Computed values

monoclinic GaAlO3 in C2/m, (001) surface, 11.1 Å film by HSE06@PBE → E_vac − E_VBM 8.0 eV
SnPtSe4 in P2/m, two-dimensional crystal, 2 layers by rev-vdW-DF2 → E_vac − E_VBM 5.5 eV
ordered Hf0.5Ti0.5O2 in Pmn2_1, (100) surface, 7.8 Å film by DFT (PBEsol) → E_vac − E_VBM 7.4 eV
KLuS2 in R-3m, (11-20) surface, 4.0 Å film by DFT (PBEsol) → E_vac − E_VBM 5.3 eV
tolbachite (CuCl2), two-dimensional crystal, 1 layer by PBE0 → E_vac − E_VBM 8.4 eV
In3PAsSb in Imm2, (010) surface, 4.4 Å film by DFT (PBEsol) → E_vac − E_VBM 4.8 eV
zinc-blende InSb in F-43m, (110) surface, 11.7 Å film by revPBE → E_vac − E_VBM 4.5 eV [experimental value: ionisation energy 4.77 eV (single crystal, (110) face, photoelectric threshold)]
Hf2ZrS6 in C2/m, two-dimensional crystal, 1 layer by PBE+D3(BJ) → E_vac − E_VBM 6.4 eV
LiInO2 in I4_1/amd, (110) surface, 9.2 Å film by rVV10 → E_vac − E_VBM 5.6 eV
Ba2HF3 in R3m, (11-20) surface, 6.6 Å film by DFT (PBEsol) → E_vac − E_VBM 3.8 eV
YScN2 in C2/m, (010) surface, 5.0 Å film by DFT-LDA → E_vac − E_VBM 3.0 eV
ordered In0.4Al0.6Sb in R3m, (11-20) surface, 8.9 Å film by DFT-LDA → E_vac − E_VBM 4.9 eV
Cs2O6BrCl in Cm, (010) surface, 6.4 Å film by HSE06@PBE → E_vac − E_VBM 7.5 eV
ordered Sn0.5Si0.5O2 in C222_1, (110) surface, 15.3 Å film by HSE06@PBE → E_vac − E_VBM 9.6 eV
AgBiO2 in Pmc2_1, (110) surface, 3.5 Å film by DFT (PBE) → E_vac − E_VBM 3.9 eV
Ga3PAs2 in I-4m2, (100) surface, 7.9 Å film by DFT (PBEsol) → E_vac − E_VBM 5.0 eV